Simulation summary

PET-OMat-S (machine-learned potential) gives Ta2NbSi6 in C222 (under biaxial strain of +2% in the (001) plane, other dimensions fixed) an energy relative to the unstrained cell of 14.01 meV/atom and a mean in-plane stress, positive in tension of 7.242 GPa. GFN1-xTB (tight binding) gives InGaAlAs3 in P3m1 (+0.75% uniaxial deformation along [11-20]) an energy relative to the unstrained cell of 0.259 meV/atom and a uniaxial stress, positive in tension of 0.439 GPa. DFT (PBEsol) gives Al3P2As in P3m1 (under biaxial strain of -2.4% in the (0001) plane) an energy relative to the unstrained cell of 14.23 meV/atom and a mean in-plane stress, positive in tension of -4.542 GPa. DFT (PBE) predicts that GaAl3O6 in R-3 (+2% uniaxial strain along [11-20]) has an energy relative to the unstrained cell of 3.725 meV/atom and a uniaxial stress, positive in tension of 6.800 GPa. rigid-ion Morse (force field) predicts that thortveitite (Sc2Si2O7) (under biaxial strain of +3% in the (001) plane) has an energy relative to the unstrained cell of 13.95 meV/atom and a mean in-plane stress, positive in tension of 6.097 GPa. GFN1-xTB (tight binding) gives ordered Zr0.25Ti0.75O2 in C222 (-2.4% uniaxial deformation along [001]) an energy relative to the unstrained cell of 3.141 meV/atom and a uniaxial stress, positive in tension of -3.828 GPa. rigid-ion Morse (force field) gives BaSrTi2O6 in Cm (under biaxial strain of +2% in the (001) plane, other dimensions fixed) (remark: doubtful) an energy relative to the unstrained cell of 10.75 meV/atom and a mean in-plane stress, positive in tension of 6.534 GPa. DFT (PBEsol) predicts that SnSi3O8 in P2/m (+1.8% shear strain between [010] and [100]) has an energy relative to the unstrained cell of 1.499 meV/atom and a shear stress of 3.001 GPa. DFT (PBE) gives cubic perovskite NaTaO3 (applied [110]–[001] shear of +4.5%) an energy relative to the unstrained cell of 6.320 meV/atom and a shear stress of 3.566 GPa. AM05 gives PbCdSeTe in R3m (+0.8% uniaxial deformation along [0001]) an energy relative to the unstrained cell of 0.245 meV/atom and a uniaxial stress, positive in tension of 0.366 GPa. r²SCAN+D3(BJ) gives vacancy-ordered double perovskite Cs2SnCl6 in Fm-3m (+1.6% uniaxial deformation along [001]) an energy relative to the unstrained cell of 0.250 meV/atom and a uniaxial stress, positive in tension of 0.242 GPa. optB88-vdW gives RbBr in Pm-3m (under biaxial strain of -1% in the (001) plane) an energy relative to the unstrained cell of 1.032 meV/atom and a mean in-plane stress, positive in tension of -0.473 GPa. DFT-LDA predicts that ordered HgS0.5Se0.5 in Cm (under biaxial strain of +2.4% in the (010) plane) has an energy relative to the unstrained cell of 7.303 meV/atom and a mean in-plane stress, positive in tension of 1.877 GPa. MACE-MPA-0 (machine-learned potential) gives TlIn3SbBi3 in Amm2 (+1.5% biaxial strain in the (001) plane) an energy relative to the unstrained cell of 1.524 meV/atom and a mean in-plane stress, positive in tension of 0.536 GPa. GFN1-xTB (tight binding) predicts that an isolated sheet of ordered W0.5Mo0.5S2 (uniaxial strain of +3.2% parallel to the shortest primitive vector, no Poisson relaxation) has an energy relative to the unstrained cell of 9.054 meV/atom and a uniaxial stress, positive in tension of 2.871 N/m. SevenNet-0 (machine-learned potential) predicts that Cu2PbSnTe4 in I-4 (+2.4% biaxial strain in the (100) plane) has an energy relative to the unstrained cell of 2.928 meV/atom and a mean in-plane stress, positive in tension of 0.576 GPa. DFT (PBE) predicts that ordered Ge2.5Si0.5N4 in I-4 (under biaxial strain of +3% in the (001) plane) (remark: doubtful) has an energy relative to the unstrained cell of 17.16 meV/atom. r2SCAN meta-GGA gives HfGeO4 in Cmmm (applied [001]–[100] shear of +1.8%) an energy relative to the unstrained cell of 2.006 meV/atom and a shear stress of 3.271 GPa. MACE-MPA-0 (machine-learned potential) predicts that CuCrS2 in R3m (under biaxial strain of +1% in the (0001) plane) has an energy relative to the unstrained cell of 1.674 meV/atom and a mean in-plane stress, positive in tension of 1.600 GPa. DFT (PBEsol) predicts that In3PAs2 in I-4m2 (under biaxial strain of +3% in the (001) plane) has an energy relative to the unstrained cell of 10.88 meV/atom and a mean in-plane stress, positive in tension of 2.104 GPa. DFT (PBE) predicts that SnGeSi10 in Cm (under biaxial strain of -3.6% in the (010) plane, other dimensions fixed) (remark: doubtful) has an energy relative to the unstrained cell of 38.60 meV/atom. DFT-LDA predicts that Cs2TeI6 in Fm-3m (+2% uniaxial deformation along [111]) has an energy relative to the unstrained cell of 1.237 meV/atom and a uniaxial stress, positive in tension of 0.498 GPa. SevenNet-l3i5 (machine-learned potential) predicts that Sr4V3O10 in I4/mmm (under biaxial strain of +0.5% in the (001) plane) has an energy relative to the unstrained cell of 0.310 meV/atom and a mean in-plane stress, positive in tension of 0.782 GPa. PET-MAD-S 1.6 (machine-learned potential) gives W2MoN3 in P3m1 (+2% biaxial strain in the (0001) plane, other dimensions held) an energy relative to the unstrained cell of 13.63 meV/atom and a mean in-plane stress, positive in tension of 9.139 GPa. DFT (PBE) predicts that W2TeO9 in Cmmm (+3% shear strain between [001] and [010]) has an energy relative to the unstrained cell of 2.580 meV/atom and a shear stress of 1.814 GPa. DFT (PBE) gives an isolated sheet of PtS2 (under an in-plane biaxial strain of +1.2%) an energy relative to the unstrained cell of 3.458 meV/atom and a mean in-plane stress, positive in tension of 1.283 N/m. DFT (PBEsol) gives ordered Sn0.5Ge0.5Te in R3m (under biaxial strain of -1% in the (0001) plane) an energy relative to the unstrained cell of 1.530 meV/atom and a mean in-plane stress, positive in tension of -0.827 GPa. DFT (PBEsol) gives monoclinic WO3 in P2_1/c (-2% uniaxial deformation along [010]) an energy relative to the unstrained cell of 2.042 meV/atom and a uniaxial stress, positive in tension of -2.299 GPa. SevenNet-l3i5 (machine-learned potential) predicts that Ba3TaTi2O9 in P4/mmm (-3% uniaxial strain along [100]) has an energy relative to the unstrained cell of 9.518 meV/atom and a uniaxial stress, positive in tension of -7.717 GPa. GFN1-xTB (tight binding) predicts that Ti3C2 in R3m (+3% biaxial strain in the (0001) plane, other dimensions held) has an energy relative to the unstrained cell of 31.80 meV/atom and a mean in-plane stress, positive in tension of 12.63 GPa. MACE-MPA-0 (machine-learned potential) gives Y2Sc2InN5 in I4mm (under biaxial strain of +2% in the (001) plane) an energy relative to the unstrained cell of 10.47 meV/atom and a mean in-plane stress, positive in tension of 6.052 GPa. PET-OMAD-S (machine-learned potential) gives ScInAlN3 in I4mm (+2% uniaxial strain along [110], other dimensions held) an energy relative to the unstrained cell of 4.197 meV/atom and a uniaxial stress, positive in tension of 5.909 GPa.